Simulation summary

optB86b-vdW gives InAl15As16S48 (Cm) a computed band gap of 1.02 eV.